crystal & space group & system & theory & remark & result \\
\hline
clean GaAs(001)-c(4×4)β surface & - & reaction AsH3(g) → AsH2* + H* (dissociative adsorption) at the two atoms of one dimer (bare As and bare As), middle dimer of the dimer group, 1.28 nm² slab cell & rev-vdW-DF2//r2SCAN+rVV10 & not checked against measurements & adsorption energy before reaction (negative if bound) -0.24 eV \\
a-In-Ga-O (cation ratio In:Ga = 1:5) & - & O atom (bonded to 1 In and 2 Ga; 2.55 Å from the defect) at interstitial H (charge -1; as H on metal; nearest metals Ga at 1.7 Å, In at 2.3 Å, Ga at 2.5 Å, In at 2.8 Å and In at 3.1 Å) & HSE06 on r2SCAN geometries & such values missed their lab check; a learned potential made the glass; usually not the lowest form at this charge & quadrupole coupling C_Q of ¹⁷O 3.81 MHz \\
TiBr$_4$ adsorbed on the hydroxylated α-Al$_2$O$_3$ (0001) surface (15.3 bridging OH nm⁻²) & - & adsorbed as the whole molecule, 0.73 per square nanometre & r2SCAN+rVV10 & not checked against measurements & adsorption energy (negative if bound) -1.51 eV \\
ordered In$_{0.75}$Al$_{0.25}$As & #215 & Mg interstitial (Mg$_{i}$), ordered structure, atoms exchanged with the bulk elements & hybrid DFT (HSE06) & a lower state may be missing; not checked against measurements & formation energy with Fermi level in mid gap 0.03 eV; most stable charge with Fermi level in mid gap 2 e; formation energy with Fermi level at valence band top (charge +2) -1.01 eV \\
aqueous conversion of [NiCl3(OH)(H2O)]²⁻ (distorted trigonal bipyramidal, triplet) to [NiCl3(OH)(H2O)2]²⁻ (octahedral, triplet) & - & mass-balanced with liquid-phase water & LC-ωPBE-D3(BJ)/SMD//B3LYP-D4 with no outer waters & not checked against measurements; a species may have a lower form & standard Gibbs energy change at 25 °C 24.9 kJ/mol \\
gas-phase reaction AlMe2Cl(NH3) → AlMe2Cl + NH3 & - & - & a collision-limit estimate on PBE0-D3(BJ) & not checked against measurements & log10 of an upper bound on the high-pressure rate constant in s⁻¹ (200 °C) 4.8; log10 of an upper bound on the high-pressure rate constant in s⁻¹ (300 °C) 6.9; log10 of an upper bound on the high-pressure rate constant in s⁻¹ (400 °C) 8.4 \\
clean (110) surface of molybdenum & - & surface Mo atom (bonded to 10 Mo, and to F of the adsorbate; level with the adsorbate-free surface's top heavy atom; one of 4 alike) beside reacted F2 (split into 2 × F (on Mo)), adsorption density 0.89 nm⁻² & r2SCAN ΔSCF on r2SCAN+rVV10 geometries & its lab check passed, but had no case like this; other products may be lower & core-level Mo 3d5/2 binding energy (from the Fermi level, calibrated to one measured line) 227.86 eV; core-level Mo 3d5/2 binding-energy shift (relative to the substrate's own line) -0.03 eV; initial-state part of the Mo 3d5/2 shift (relative to the substrate's own line) 0.09 eV; final-state (screening) part of the Mo 3d5/2 shift (relative to the substrate's own line) -0.12 eV \\
free-standing Hf$_{0.5}$Zr$_{0.5}$O$_2$ slab (parent phase: monoclinic P21/c, orientation: ($\bar{1}$01), cation layers: 7) & - & plane-by-plane Hf/Zr ordering, uncovered surfaces & HSE06 on r2SCAN+rVV10 geometries & this method missed its lab check; the k-mesh can miss a band edge & ionisation energy (from the bulk band edge, mean of both faces) 7.37 eV \\
conversion of Ta(CH$_3$)$_2$(NH$_2$)Cl$_2$* + H* to Ta(CH$_3$)(NH$_2$)Cl$_2$* + CH$_4$* on the N termination of ε-TaN(10$\bar{1}$1) & - & - & r2SCAN+rVV10//rev-vdW-DF2 & this method puts whole depositions too far uphill & reaction energy (each species adsorbed separately) -0.18 eV \\
breakup of the free negative ion Co(NO)⁻ into NO and a singly charged cobalt anion & - & - & ωB97M-V//ωB97X-D3(BJ) & not checked against measurements; the double hybrid and the other functionals disagree; spin-contaminated & dissociation energy at 0 K 1.58 eV \\
single Hf atom on freestanding pristine monolayer GaSe & - & - & RPBE on r2SCAN+rVV10 geometries & the same calculation in r2SCAN+rVV10 missed its lab check; the highest hop lies on one face, not in the crossing & energy relative to the free atom (at the transition state for passing through) -0.33 eV \\
SiHN(C(CH$_3$)(NCH$_3$))(CH$_3$)* → SiN(C(CH$_3$)(NCH$_3$))(CH$_3$)* + H* on Si-terminated RhSi(011) (MnP-type, b < a < c) & - & - & harmonic transition-state theory on rev-vdW-DF2 & this method missed its lab check on barriers & log10 of the forward rate constant in s⁻¹ (200 °C) 10.0; log10 of the forward rate constant in s⁻¹ (300 °C) 10.6; log10 of the forward rate constant in s⁻¹ (400 °C) 11.0; log10 of the backward rate constant in s⁻¹ (300 °C, per site at unit coverages) 10.1 \\
bixbyite Y$_{2}$O$_{3}$ & - & manganese dopant on an yttrium site, Wyckoff site 8a, coordination number 6 with O ligands, mean distance 2.28 Å, optimal growth conditions for this dopant, elemental-referenced chemical potentials -0.56 eV (Mn) and -4.59 eV (Y) & r2SCAN with HSE06 band edges & the defect may not keep this charge in a larger cell; not checked against measurements & formation energy with Fermi level at valence band top (charge +2) -0.88 eV \\
a-In–Ga–Zn–O with cation ratio In:Ga:Zn = 1:1:4 & - & O atom (bonded to 1 In and 3 Zn; 2.96 Å from the defect) at interstitial H (charge -1; as a hydroxyl; nearest metals Ga at 2.5 Å, In at 2.5 Å, In at 2.6 Å, In at 2.7 Å and Zn at 2.8 Å) & DFT (r2SCAN) & not checked against measurements; a learned potential made the glass; it may ionize in a larger cell; metals trap two of the electrons, and in HSE06 such forms are almost never as stable as charge +1; includes a lasting rearrangement of the glass; without the cell's charged background, about 0.2 eV higher per unit of positive charge; with the core hole its sign may differ & initial-state O 1s binding-energy shift (relative to its element's mean in the defect-free film) 0.22 eV; initial-state O 1s binding-energy shift (relative to the same atom without the defect) -0.02 eV \\
gas-phase dissociation TiCpMe3⁺ (rearranged) → TiCpMe2⁺ + CH3 & - & - & ωB97M-V//ωB97X-D3(BJ) & not checked against measurements & dissociation energy at 0 K 2.78 eV \\
the gas-phase dissociation HfF(OH)3⁺ → Hf(OH)3 + F⁺ & - & - & ωB97M-V//ωB97X-D3(BJ) & not checked against measurements & dissociation energy at 0 K 13.44 eV \\
gas-phase dissociative ionization e⁻ + P(iPr)Cl2 → P(iPr)Cl + Cl⁺ + 2 e⁻ & - & - & PBE0-D3(BJ)//ωB97X-D3(BJ) & not checked against measurements & thermochemical threshold energy at 0 K 16.42 eV \\
the gas-phase reaction WF6 + SiH3NHSiH3 → W(N(SiH3)2)F5 + HF & - & second reactant: a molecular model of an imide bridge; surface modeled: silicon nitride & ωB97X-D3(BJ) & - & W-F distance (reacting bond in the first reactant) 1.84 Å; W-F Mayer bond order (reacting bond in the first reactant) 1.09; Hirshfeld charge on the W in the first reactant 0.99 e; H-N distance (reacting bond in the second reactant) 1.01 Å; H-N Mayer bond order (reacting bond in the second reactant) 0.91 \\
zinc-blende SiGe & F-43m & B on Si's site next to a vacancy of Ge, an ordered alloy, net spin 0 μB at charge -1 and 1 μB at charge -2 & hybrid DFT (HSE06) & the same atoms are lower as another defect; the spin is unsure; the pair isn't bound at some charges & mass-weighted displacement ΔQ between the charge states (-1/-2) 4.95 amu^½ Å; largest displacement of an atom between the charge states (-1/-2) 0.45 Å \\
Si(111), with one Cl on each top Si atom & - & etch step (*Si)3SiCl + MeOH(g) → (*Si)3Si(OCH3) + HCl(g) (MeOH replacing Cl), 1.15 nm² cell & HSE06-D3(BJ)//r2SCAN+rVV10 with a ωB97M-V cluster correction & not checked against measurements & adsorption energy before reaction (negative if bound) -0.18 eV; reaction energy (from the separated reactants to the separated products) 0.07 eV; reaction energy (from the separated reactants to the adsorbed products, before desorption) -0.10 eV; desorption energy of the gaseous product 0.17 eV \\
antipolar Pbca phase of Hf$_{0.5}$Zr$_{0.5}$O$_2$ with Y substituted on 6.25% of the cation sites and 1.56% of the O sites vacant for charge compensation & - & in-plane lattice fixed to the polar phase's (111) plane at -3% biaxial strain, most stable orientation of this phase, one Hf$_{15}$Zr$_{15}$Y$_2$O$_{63}$ special quasirandom structure & DFT (r2SCAN) & not checked against measurements & calculated band gap (counting any defect levels) 3.85 eV \\
Ge(100)-(2×1), with one H on each dimer atom & - & PCl3 adsorbed, 1.28 nm² cell, gas at 10 Pa & transition-state theory on rev-vdW-DF2//r2SCAN+rVV10 & not checked against measurements & log10 of the equilibrium fractional coverage by the intact molecule, ignoring reactions (250 °C) -10.2 \\
Ru(0001): cyclo[C(CHC)CHCHCHCH]* → cyclo[C(CHC)CCHCHCH]* + H* & - & - & harmonic transition-state theory on optB88-vdW//rev-vdW-DF2 & the same calculation in rev-vdW-DF2 missed its lab check on barriers & log10 of the forward rate constant in s⁻¹ (200 °C) 0.8; log10 of the forward rate constant in s⁻¹ (300 °C) 3.0; log10 of the forward rate constant in s⁻¹ (400 °C) 4.5; log10 of the backward rate constant in s⁻¹ (300 °C, per site at unit coverages) 7.9 \\
ZrO$_2$($\bar{1}$11) (monoclinic, hydroxylated, terminal OH 2.3/nm², bridging OH 2.3/nm², H$_2$O 2.3/nm²) & - & band of the wag of OH2 bonded to Zr (mixed with the rock of OH2 bonded to Zr; 3 modes per cell), 1.3 nm² surface cell & r2SCAN+rVV10 & - & share of the named motion in the band 48 % \\